Simulation summary

1. alpha-PbO2-type GeO$_{2}$ [Pbcn, #60], (100) slab, 8.8 Å thick layer: HSE06@PBE calculated band-gap energy 3.3 eV; vs experiment: bulk GeO2 (rutile, P42/mnm): band gap 4.68 eV
2. Fe7Co4Ni3 [P4/mmm], Zn substituting for Fe (site 3 of 4), 14.3% Zn: DFT (r2SCAN) electronic density of states near the Fermi level (within about 0.4 eV) 0.658 states/eV per atom, spin polarization ratio near the Fermi energy -58.18 %, total magnetization of the cell 27.07 μ_B, largest atomic spin magnetic moment 3.112 μ_B